* BiGaO3 (Pmc21): DFT (r2SCAN) bulk modulus B_0 98 GPa
* Ba2LaAg2 (Pmma, #51): DFT (r2SCAN) mean atomic volume 36.7 Å3/atom
* Bi2NiHfO6 (P21/c): HSE06+D3 calculated smallest direct gap 4.06 eV, crystal density 9.98 g/cc
* Sr5Bi6NiO12Br6 (Amm2, #38): r2SCAN+rVV10 shear modulus G 26 GPa, Young's modulus E 64 GPa
* PdTeO4 (P2/m, #10): r2SCAN+rVV10 shear modulus G 36 GPa, Young's modulus E 92 GPa
* CoMnF6 (P2/c, #13): r2SCAN+U formation energy from the elements -2.45 eV atom⁻¹
* YCrMoN4 (Cm, #8): DFT (r2SCAN) (remark: the magnetic order is undecided) maximum local moment m_max 1.96 Bohr magnetons, volume magnetization μ_0M 0.35 T, unsigned degree of spin polarisation at E_F 15 %
* MgMoO3 (Cmcm, #63): r2SCAN+U crystal density 5.02 g/cc, E_compound − E_competing phases 225 meV per atom
* FeHgSn2 (P-6m2, #187): DFT (r2SCAN) maximum local moment m_max 2.67 Bohr magnetons, volume magnetization μ_0M 0.00 T, unsigned degree of spin polarisation at E_F 0.00 %, energy of the lowest non-ferromagnetic order relative to the ferromagnetic state -6 meV per magnetic atom
* LiMnAs (F-43m), (111) surface: DFT (r2SCAN) (remark: may be polar) specific surface energy 0.68 J m⁻²
* Fe3Rh4In (P4/mmm, #123): DFT (r2SCAN) shear modulus G 68 GPa, Young's modulus E 182 GPa
* YV6S8 (R-3), double counting: fixed, bands: r2scan, kelvin: 600: r2SCAN+DMFT at 600 K with a fixed double counting, paramagnetic DMFT gap in the paramagnetic phase 0.0 eV, largest long-time local moment (z component, paramagnetic DMFT) 0.47 Bohr magnetons, largest DMFT instantaneous on-site magnetic moment (z component) 1.88 Bohr magnetons